Calculated properties

Within DFT-PBEsol, TiRuRhIn intermetallic in F-43m is found to have a mean Fermi speed of 3.370 10⁵ m/s.

TaMoCo2 intermetallic in Pmmm was studied in DFT-PBEsol (remark: doubtful), where its mean Fermi speed equals 3.696 10⁵ m/s.

Within HISS, W2RuCu intermetallic in Cmmm (remark: doubtful) is found to have a mean Fermi speed of 6.741 10⁵ m/s.

ScAgZnAl intermetallic in F-43m was studied in OFR2, where its mean Fermi speed equals 8.171 10⁵ m/s.

BaMg in Fd-3m was studied in DFT-r2SCAN (remark: doubtful), where its mean Fermi speed equals 3.709 10⁵ m/s.

Within DFT-PBEsol, WCu2 intermetallic in P6/mmm (keeping the TiCu2 lattice) (remark: doubtful) is found to have a mean Fermi speed of 2.752 10⁵ m/s, a direction-averaged Drude plasma frequency of 4.858 eV and an ω_p ∥ c of 6.041 eV.

Within DFT (LDA), Ta2WRu intermetallic in Fm-3m is found to have a mean Fermi speed of 4.348 10⁵ m/s.

Within AM05, PtTe3 (platinum telluride) in P4/mmm (remark: doubtful) is found to have a mean Fermi speed of 9.657 10⁵ m/s.

Within DFT-r2SCAN, AgPdAl2 intermetallic in Fm-3m (remark: doubtful) is found to have a mean Fermi speed of 13.32 10⁵ m/s.

Within optB88-vdW, MgIrP (magnesium iridium phosphide) in P-6m2 (remark: doubtful) is found to have a mean Fermi speed of 5.772 10⁵ m/s.

Zr3Te (zirconium telluride) in Pm-3m (keeping the Ti3Te lattice) was studied in optB88-vdW (remark: doubtful), where its mean Fermi speed equals 3.910 10⁵ m/s.

Within r2SCAN+rVV10, TiS (titanium sulfide) in P6_3/mmc (biaxially strained by -1.6% in the (10-10) plane) is found to have a mean Fermi speed of 2.861 10⁵ m/s, an energy difference ΔE with respect to the unstrained lattice of 6.344 meV per atom and a mean biaxial stress (tension positive) of -4.423 GPa.